First-principles data

Q: What does hybrid DFT (HSE06) give for Nb5Pb in Cmmm?
A: The electronic density of states near the Fermi level (within about 0.2 eV) is 0.623 states/eV per atom, the Voigt–Reuss–Hill shear modulus is 59.57 GPa, the Young's modulus (Voigt–Reuss–Hill average) is 160.1 GPa, the Poisson's ratio from the Hill-averaged bulk and shear moduli is 0.344, the polycrystalline longitudinal elastic wave velocity vl is 5.013 km s⁻¹ and the transverse sound velocity vt of the polycrystalline aggregate is 2.444 km s⁻¹.

Q: What does AM05 give for L21 YAg₂In?
A: The electronic density of states near the Fermi level (within about 0.2 eV) is 0.339 states/eV per atom and the Fermi velocity averaged over the Fermi surface is 7.290 10⁵ m/s.

Task: estimate the DFT (PBEsol) result for TaNb₂Mn in No. 71.
Answer: electronic density of states near the Fermi level (within about 0.2 eV) 0.627 states/eV per atom, Fermi velocity averaged over the Fermi surface 5.177 10⁵ m/s, Voigt–Reuss–Hill shear modulus 71.44 GPa, Young's modulus (Voigt–Reuss–Hill average) 192.8 GPa, Poisson's ratio from the Hill-averaged bulk and shear moduli 0.350 and polycrystalline longitudinal elastic wave velocity vl 5.268 km s⁻¹

Q: What does r2SCAN-L give for ZrNbGaC in P63mc?
A: The electronic density of states near the Fermi level (within about 0.2 eV) is 0.308 states/eV per atom.

Task: estimate the DFT-LDA result for Cu2NiSiSe2Te2 in C2.
Answer: electronic density of states near the Fermi level (within about 0.2 eV) 0.707 states/eV per atom

Q: What does hybrid DFT (HSE06) give for VCo in P21/m?
A: The electronic density of states near the Fermi level (within about 0.2 eV) is 0.563 states/eV per atom and the Fermi velocity averaged over the Fermi surface is 4.650 10⁵ m/s.

Task: estimate the optB88-vdW result for TiTa2W3 in P4/mmm.
Answer: electronic density of states near the Fermi level (within about 0.2 eV) 1.069 states/eV per atom

Task: estimate the optB86b-vdW result for Sc4PdNi2Cu in R-3m (+0.5% biaxial strain in the (10-10) plane).
Answer: electronic density of states near the Fermi level (within about 0.2 eV) 0.682 states/eV per atom

Task: estimate the LDA (VWN) result for A15 Mo3Sn in Pm-3n (-3% biaxial strain in the (001) plane, other dimensions held).
Answer: electronic density of states near the Fermi level (within about 0.2 eV) 0.577 states/eV per atom

Q: What does DFT (r2SCAN) give for Ca₂Pd₃Si in No. 166 ((112̄0)-plane biaxial strain: +1%)?
A: The electronic density of states near the Fermi level (within about 0.2 eV) is 0.280 states/eV per atom, the strain energy is 2.338 meV/atom and the direction-averaged in-plane stress σip (positive for tension) is 1.954 GPa.

Q: What does HISS give for NaCO₃ in No. 167 (remark: doubtful: the average over energy may be far from the value at the Fermi level itself, and can even change the other way)?
A: The electronic density of states near the Fermi level (within about 0.2 eV) is 0.742 states/eV per atom.

Task: estimate the DFT (r2SCAN) result for EuIrGe₂ in No. 166.
Answer: electronic density of states near the Fermi level (within about 0.2 eV) 0.873 states/eV per atom, Fermi velocity averaged over the Fermi surface 2.780 10⁵ m/s, electron spin polarization in an energy window around EF 50.96 % and maximum spin magnetic moment on a single atom 6.405 μ_B

Q: What does hybrid DFT (HSE06) give for PdNiCuIn in No. 119?
A: The electronic density of states near the Fermi level (within about 0.2 eV) is 0.221 states/eV per atom and the Fermi velocity averaged over the Fermi surface is 11.13 10⁵ m/s.

Task: estimate the LAK result for Ga₂Al₂N₃As in No. 156 ((0001)-plane biaxial strain: +3%).
Answer: electronic density of states near the Fermi level (within about 0.2 eV) 0.068 states/eV per atom

Q: What does DFT-LDA give for WZn7 in Fm-3m?
A: The electronic density of states near the Fermi level (within about 0.2 eV) is 0.272 states/eV per atom.

Q: What does r2SCAN+D3(BJ) give for Sr3MgN in Pm-3m?
A: The electronic density of states near the Fermi level (within about 0.2 eV) is 0.707 states/eV per atom.

Task: estimate the hybrid DFT (HSE06) result for BaMgPd₂Ag₂ in No. 164.
Answer: electronic density of states near the Fermi level (within about 0.2 eV) 0.293 states/eV per atom, elastic constant C11 73.29 GPa, elastic constant C12 70.34 GPa, elastic constant C13 20.20 GPa, elastic constant C33 77.43 GPa and elastic constant C44 6.45 GPa

Task: estimate the DFT-LDA result for CaAg₂In in No. 225.
Answer: electronic density of states near the Fermi level (within about 0.2 eV) 0.426 states/eV per atom

Task: estimate the r2SCAN+D3(BJ) result for SrLa₂Hg₃ in No. 123.
Answer: electronic density of states near the Fermi level (within about 0.2 eV) 0.921 states/eV per atom

Task: estimate the DFT-LDA result for YScCS in P63mc.
Answer: electronic density of states near the Fermi level (within about 0.2 eV) 0.074 states/eV per atom

Q: What does hybrid DFT (HSE06) give for SrPdAl₃ in No. 107 (sheared by +1.12% between the [001] and [110] axes)?
A: The electronic density of states near the Fermi level (within about 0.2 eV) is 0.351 states/eV per atom, the strain energy is 0.203 meV/atom and the tangential stress is 0.352 GPa.

Task: estimate the vdW-DF2 result for HfNb2C3 in P-3m1.
Answer: electronic density of states near the Fermi level (within about 0.2 eV) 0.309 states/eV per atom

Task: estimate the BLYP+SOC result for Fe₂PtPd in No. 123 ((001)-plane biaxial strain: +1.6%).
Answer: electronic density of states near the Fermi level (within about 0.2 eV) 0.767 states/eV per atom, maximum spin magnetic moment on a single atom 2.900 μ_B and largest absolute orbital contribution to an atom's magnetic moment 0.102 μ_B

Task: estimate the WC result for MoPt2-type WPt₂.
Answer: electronic density of states near the Fermi level (within about 0.2 eV) 0.556 states/eV per atom and Fermi velocity averaged over the Fermi surface 5.622 10⁵ m/s